Calculated properties

Pt4SeS7, sheet, +2% biaxial strain in its plane by GFN1-xTB (tight binding) → calculated E_gap 1.27 eV
Hf2ZrN2 [R-3m], -1.2% biaxial strain in the (10-10) plane by PBEsol → calculated E_gap 0.00 eV
BiSe [P63/mmc, no. 194] by LDA → calculated E_gap 0.00 eV
Li7Ge2 [Cmmm] by AM05 → calculated E_gap 0.00 eV
GeMg3O4 [Cm, no. 8], under biaxial strain of +3% in the (010) plane by HSE06@PBE → calculated E_gap 2.83 eV
S [P3221] by GW (G0W0@PBE) → calculated E_gap 3.29 eV [experiment: S (Fddd): band gap 2.6 eV (300 K)]
AsO6PbSb [P312, no. 149], under biaxial strain of -1.2% in the (0001) plane by LDA → calculated E_gap 2.12 eV
HfSnS2Se2, sheet, +1.5% biaxial strain in its plane by HSE06 (remark: doubtful: the gap is so narrow that the bands may be crossed or inverted) → calculated E_gap 0.14 eV